{"compound": "2×1 reconstruction of the clean Ge(001) surface", "system": "reaction AsH2C(CH3)3(g) → AsHC(CH3)3* + H* (dissociative adsorption; AsHC(CH3)3 goes to the Ge atom and H to the Sn atom) at neighbouring atoms of two dimers in one row (bare Ge and bare Sn), 2.56 nm² cell", "method": "r²SCAN+rVV10", "As-Ge bond length of the newly formed bond in the product [Å]": 2.46, "H-Sn bond length of the newly formed bond in the product [Å]": 1.72}